DFT results

crystal  space group  method  result
full-Heusler Rh2FeSn  Fm-3m  r²SCAN  plasma frequency 1.20 eV; rms Fermi velocity 1.37 ×10⁵ m/s; resistivity times mean free path 53.2 ×10⁻¹⁶ Ω m²
Ca2LaIn3  Cmmm  r²SCAN  plasma frequency 3.53 eV; rms Fermi velocity 5.73 ×10⁵ m/s; resistivity times mean free path 24.0 ×10⁻¹⁶ Ω m²; lowest plasma frequency 3.38 eV; highest plasma frequency 3.61 eV; resistivity times mean free path along best axis 22.1 ×10⁻¹⁶ Ω m²
CaLaCuGe3  Fmmm  r²SCAN  plasma frequency 3.15 eV; rms Fermi velocity 4.60 ×10⁵ m/s; resistivity times mean free path 24.5 ×10⁻¹⁶ Ω m²; lowest plasma frequency 2.15 eV; highest plasma frequency 3.74 eV; resistivity times mean free path along best axis 17.4 ×10⁻¹⁶ Ω m²
La2FeRu2  Immm  r²SCAN  plasma frequency 3.06 eV; rms Fermi velocity 4.04 ×10⁵ m/s; resistivity times mean free path 22.6 ×10⁻¹⁶ Ω m²; lowest plasma frequency 2.87 eV; highest plasma frequency 3.23 eV; resistivity times mean free path along best axis 21.3 ×10⁻¹⁶ Ω m²
Nb3As  P4_2/n  r²SCAN  plasma frequency 1.93 eV; rms Fermi velocity 2.05 ×10⁵ m/s; resistivity times mean free path 29.1 ×10⁻¹⁶ Ω m²; lowest plasma frequency 1.92 eV; highest plasma frequency 1.94 eV; resistivity times mean free path along best axis 28.1 ×10⁻¹⁶ Ω m²
MgNi6Sn6  P6/mmm  r²SCAN  plasma frequency 3.69 eV; rms Fermi velocity 3.90 ×10⁵ m/s; resistivity times mean free path 16.0 ×10⁻¹⁶ Ω m²; lowest plasma frequency 3.04 eV; highest plasma frequency 4.72 eV; resistivity times mean free path along best axis 11.1 ×10⁻¹⁶ Ω m²
Th3HgC  Pm-3m  r²SCAN  plasma frequency 4.44 eV; rms Fermi velocity 5.51 ×10⁵ m/s; resistivity times mean free path 14.0 ×10⁻¹⁶ Ω m²
Cs4KCd3F12  Im-3m  r²SCAN  plasma frequency 0.75 eV; rms Fermi velocity 1.14 ×10⁵ m/s; resistivity times mean free path 109 ×10⁻¹⁶ Ω m²; spin polarisation of current -100 %